1. CaGa3Al intermetallic (I4mm, No. 107): PBEsol average DOS within approximately ±0.2 eV of the Fermi level 0.207 states/eV per atom
2. antiperovskite Ca3GeN, Si substitutional on Ge, 1 in 8: PBEsol energy of substitution 0.52 eV
3. copper tin antimonide (CuSnSb) (P3m1, No. 156), (11-20) slab, 4.0 Å film: PBEsol (remark: doubtful) average DOS within approximately ±0.2 eV of the Fermi level 0.526 states/eV per atom
4. NiAg8In5 intermetallic (Pm, No. 6), neutral In vacancy (site 5 of 5), 28-atom cell: r2SCAN average nearest-neighbor outward relaxation at the defect site -0.070 Å, largest displacement magnitude among host-lattice atoms 0.171 Å
5. Br1 H1 In1 (C2/m, No. 12), (001) slab, 4.5 Å film: HSE06 calculated band-gap energy 3.66 eV
6. S1 Se3 Sn2 (R-3m, No. 166), sheet, 2 layers: HSEsol (remark: doubtful: this k-mesh is coarse for a metal) CBM depth below vacuum 5.41 eV
7. C1 Te1 Y3 (Cmcm, No. 63), (110) slab, 14.6 Å film: LDA average DOS within approximately ±0.2 eV of the Fermi level 0.864 states/eV per atom
8. B1 C2 La1 Y1 (I4mm, No. 107), (100) slab, 7.5 Å film: r2SCAN (remark: doubtful: the cells may differ in a second way, such as a distortion that only some of them made, so their differences needn't come from the stated change) surface formation energy 1.40 J/m^2
9. As2 Mg1 Ni6 P2 (Amm2, No. 38): r2SCAN formation energy per atom -0.44 eV atom⁻¹
10. Al2 In3 P3 Sb2 (Cm, No. 8), Si substitutional on P (site 3 of 3), 1 in 9: r2SCAN lattice parameter a 14.14 Å, b 4.181 Å, unit cell dimension c 10.40 Å, average distance from the dopant site to its 4 nearest neighbors 2.498 Å, change in average atomic volume 0.466 %
11. Cs1 F1 O7 P2 Si1 (P2_1, No. 4), Sn substitutional on P (site 2 of 2), 1 in 8: PET-OMat-S (machine-learned potential) energy of substitution 5.28 eV
12. As2 Ga5 P3 (Cm, No. 8), (010) slab, 3.9 Å film: PBEsol CBM depth below vacuum 3.77 eV
13. vanadium boride (V3B2) (P4/mbm, No. 127): PBEsol average DOS within approximately ±0.4 eV of the Fermi level 0.395 states/eV per atom
14. S1 Se2 Zn3 (P3m1, No. 156), neutral S vacancy (site 1 of 2), 36-atom cell: DD-PBE0 calculated largest energy gap near the Fermi level 2.317 eV, calculated energy separation between the highest filled and lowest empty states 2.317 eV
15. tantalum vanadium boride (TaVB4) (P6/mmm, No. 191), (11-20) slab, 6.1 Å film: PET-OMat-S (machine-learned potential) surface formation energy 2.88 J/m^2
16. FeCoNi3 intermetallic (P3m1, No. 156), Ga substitutional on Ni (site 6 of 6), 5.56% Ga: PBEsol lattice parameter a 2.462 Å, unit cell dimension c 20.18 Å, average distance from the dopant site to its 12 nearest neighbors 2.488 Å, change in average atomic volume 0.570 %